First-principles data

Crystal	Symmetry	Functional	Enthalpy of formation [eV per atom]	measured
SmCu5Sn	Pnma	r2SCAN	-0.27	-
orthorhombic Ca$_2$Ge	-	r2SCAN	-0.72	-
HBO$_2$	Pna2$_1$	r2SCAN	-1.93	HBO2 (III, orthorhombic, Pnma): formation enthalpy = -797.5 kJ/mol (298 K)
Mg$_4$MnO$_5$	I4/m	r2SCAN	-2.73	-
HfNiP	Pnma	r2SCAN	-1.11	-
BaLa$_2$I$_8$	C2/m	r2SCAN	-1.79	-
Ba$_3$Mn$_2$Ni$_4$As$_6$	I4mm	r2SCAN	-0.76	-
CuV$_3$O$_7$	C2	PBE	-2.06	-
Li3Co2(PO4)(P2O7)	P1	r2SCAN+U	-2.32	-
MnCr$_2$VO$_8$	Imm2	r2SCAN+U	-2.13	-
La$_3$NiBi$_4$Te$_2$	P4/nmm	r2SCAN	-1.10	-
NaFeS$_2$	I$\bar{4}$2d	PBEsol	-0.67	-
Ba3V2O7	I4/mmm	r2SCAN+U+rVV10	-2.94	-
PNH$_3$Cl$_3$	Pmn2$_1$	r2SCAN+D4	-0.64	-
Y$_2$Be$_2$O$_5$	Pc	r2SCAN	-3.27	-
CaAu$_2$(CN)$_4$	P2/m	r2SCAN	-0.09	-